Computed values

Calculations on a Ca dopant on an In site in zinc-blende InP (defect charge -1, conc. 1E20 cm-3, temp. 300 K, relaxation-time approx., w/o free-carrier scattering) with HSE06 (partly with r²SCAN force constants) + T-matrix and Boltzmann transport (remark: the same calculation in r2SCAN missed its lab check on dopants that give free carriers; the defect's scattering is probably a little low) yield a 50% accumulation frequency of the lattice thermal conductivity of 1.2 THz and a phonon mean free path at 50% cumulative thermal conductivity of 280 nm.

With PBEsol (partly with r²SCAN force constants) + T-matrix and Boltzmann transport, we obtain for a Mo dopant on a B site in zinc-blende BP [F-43m] (charge state +1, 2 unpaired electrons, free-carrier scattering neglected, defect concentration 1 × 10²⁰ cm⁻³, T = 300 K, RTA) (remark: the same calculation in r2SCAN missed its lab check on dopants that give free carriers; leaves out scattering by the defect's spin or reorientation; from a small supercell, whose images affect the defect strongly) a 50% accumulation frequency of the lattice thermal conductivity of 4.8 THz and a phonon mean free path at 50% cumulative thermal conductivity of 120 nm.

With r²SCAN + T-matrix and Boltzmann transport, we obtain for O at a substitutional site in cubic diamond (C) (neutral defect with 2 unpaired electrons, concentration 1 × 10²⁰ cm⁻³, T = 300 K, RTA) (remark: this method missed its lab check; leaves out scattering by the defect's spin or reorientation) a 50% accumulation frequency of the lattice thermal conductivity of 6.2 THz and a phonon mean free path at 50% cumulative thermal conductivity of 1300 nm.

Calculations on an In dopant on an Al site in corundum (Al$_2$O$_3$) (charge state -2, off-center In, free-carrier scattering neglected, defect concentration 1×10²⁰ cm⁻³, 300 K, RTA) with r²SCAN + T-matrix and Boltzmann transport (remark: this method missed its lab check on dopants that give free carriers; the defect's scattering is probably a little low; may not be converged in the phonon mesh) yield a 50% accumulation frequency of the lattice thermal conductivity of 4.7 THz and a phonon mean free path at 50% cumulative thermal conductivity of 37 nm.

With r²SCAN + T-matrix and Boltzmann transport, we obtain for a Ge dopant on an Al site in zinc-blende AlAs [F-43m] (defect charge +1, conc. 1E20 cm-3, temp. 300 K, relaxation-time approx., w/o free-carrier scattering) (remark: this method missed its lab check on dopants that give free carriers; the defect's scattering is probably a little low) a 50% accumulation frequency of the lattice thermal conductivity of 2.1 THz and a phonon mean free path at 50% cumulative thermal conductivity of 250 nm.

Calculations on Br at a substitutional site in Ge-I (defect charge +1, conc. 1E20 cm-3, temp. 300 K, relaxation-time approx., w/o free-carrier scattering) with PBEsol (partly with r²SCAN force constants) + T-matrix and Boltzmann transport (remark: the same calculation in r2SCAN missed its lab check on dopants that give free carriers; rough, as its electronic state depends on the k-points; the host's gap nearly or wholly closes in this functional) yield a 50% accumulation frequency of the lattice thermal conductivity of 0.82 THz and a phonon mean free path at 50% cumulative thermal conductivity of 870 nm.

Calculations on a Hf dopant on a Ga site in rhombohedral zinc indium gallium oxide ZnInGaO$_4$ [R3m] (ordered cell, defect charge +1, defect density 1e20 cm⁻³, relaxation time approximation at 300 K, scattering by free carriers not included) with HSE06 (partly with r²SCAN force constants) + T-matrix and Boltzmann transport (remark: the same calculation in r2SCAN missed its lab check on dopants that give free carriers; the defect's scattering is probably a little low; the real, disordered material conducts heat much less well) yield a 50% accumulation frequency of the lattice thermal conductivity of 1.6 THz and a phonon mean free path at 50% cumulative thermal conductivity of 220 nm.

Calculations on a Ca dopant on a Si site in zinc-blende GeSi (1×10²⁰ cm⁻³ of off-center calcium in the -2 charge state, ordered host model, no scattering by free electrons or holes, within the RTA at 300 K) with r²SCAN + T-matrix and Boltzmann transport (remark: this method missed its lab check on dopants that give free carriers; the real, disordered material conducts heat much less well) yield a 50% accumulation frequency of the lattice thermal conductivity of 1.2 THz and a phonon mean free path at 50% cumulative thermal conductivity of 800 nm.

With r²SCAN + T-matrix and Boltzmann transport, we obtain for Na on C's site in 4H-SiC [P63mc] (4H polytype, hexagonal (h) C site, charge +3, Na relaxed off the site, like an interstitial beside a vacancy, no free-carrier scattering, 1e20 defects/cm³, 300 K, relaxation-time approximation) (remark: this method missed its lab check on dopants that give free carriers; the defect's scattering is probably a little low) a 50% accumulation frequency of the lattice thermal conductivity of 2.4 THz and a phonon mean free path at 50% cumulative thermal conductivity of 1000 nm.

Calculations on interstitial H in c-BN (defect charge +1, conc. 1E20 cm-3, temp. 300 K, relaxation-time approx., w/o free-carrier scattering) with HSE06 (partly with r²SCAN force constants) + T-matrix and Boltzmann transport (remark: the same calculation in r2SCAN missed its lab check on dopants that give free carriers; the defect's scattering is probably a little low; from a small supercell, whose images affect the defect strongly; rough, as an atom is too loosely held to be harmonic) yield a 50% accumulation frequency of the lattice thermal conductivity of 9.4 THz and a phonon mean free path at 50% cumulative thermal conductivity of 140 nm.

With HSE06 (partly with r²SCAN force constants) + T-matrix and Boltzmann transport, we obtain for a vacancy on the Al sublattice of wurtzite AlN [P6$_3$mc] (defect charge -3, conc. 1E20 cm-3, temp. 300 K, relaxation-time approx., w/o free-carrier scattering) (remark: the same calculation in r2SCAN missed its lab check on dopants that give free carriers; the defect's scattering is probably a little low; a lower structure may have been missed; this charge state may not be the stable one) a 50% accumulation frequency of the lattice thermal conductivity of 3.1 THz and a phonon mean free path at 50% cumulative thermal conductivity of 430 nm.

Calculations on beta-N$_4$Si$_3$ [P6$_3$/m] (at 300 K within the relaxation time approximation) with HSE06 (partly with r²SCAN force constants) + Boltzmann transport (3- and 4-phonon and isotope scattering) (remark: this method makes the pure crystal's conductivity far too high) yield a 10% accumulation frequency of the lattice thermal conductivity of 1.9 THz, a 50% accumulation frequency of the lattice thermal conductivity of 5.2 THz and a 90% accumulation frequency of the lattice thermal conductivity of 11 THz.

Calculations on interstitial Al in wurtzite GaN (defect charge +3, conc. 1E20 cm-3, temp. 300 K, relaxation-time approx., w/o free-carrier scattering) with PBEsol (partly with r²SCAN force constants) + T-matrix and Boltzmann transport (remark: the same calculation in r2SCAN missed its lab check on dopants that give free carriers; the defect's scattering is probably a little low) yield a 50% accumulation frequency of the lattice thermal conductivity of 1.5 THz and a phonon mean free path at 50% cumulative thermal conductivity of 1100 nm.

Calculations on a H dopant on a P site in 3C-GaP (charge state +2, off-center H, free-carrier scattering neglected, defect concentration 1×10²⁰ cm⁻³, 300 K, RTA) with HSE06 (partly with r²SCAN force constants) + T-matrix and Boltzmann transport (remark: the same calculation in r2SCAN missed its lab check on dopants that give free carriers; the defect's scattering is probably a little low; rough, as an atom is too loosely held to be harmonic) yield a 50% accumulation frequency of the lattice thermal conductivity of 1.1 THz and a phonon mean free path at 50% cumulative thermal conductivity of 530 nm.

With r²SCAN + T-matrix and Boltzmann transport, we obtain for W on Hf's site in monoclinic HfO2 [P21/c] (charge +2, no free-carrier scattering, 1e20 defects/cm³, 300 K, relaxation-time approximation) (remark: this method missed its lab check on dopants that give free carriers; the defect's scattering is probably a little low; the change in the bonds probably reaches beyond the atoms calculated; the host's anharmonic force constants fit less well than usual) a 50% accumulation frequency of the lattice thermal conductivity of 2.2 THz and a phonon mean free path at 50% cumulative thermal conductivity of 42 nm.

Calculations on interstitial Fe in MgO [Fm-3m] (charge +2, 4 unpaired electrons, no free-carrier scattering, 1e20 defects/cm³, 300 K, relaxation-time approximation) with HSE06 (partly with r²SCAN force constants) + T-matrix and Boltzmann transport (remark: the same calculation in r2SCAN missed its lab check on dopants that give free carriers; the defect's scattering is probably a little low; leaves out scattering by the defect's spin or reorientation) yield a 50% accumulation frequency of the lattice thermal conductivity of 6.3 THz and a phonon mean free path at 50% cumulative thermal conductivity of 21 nm.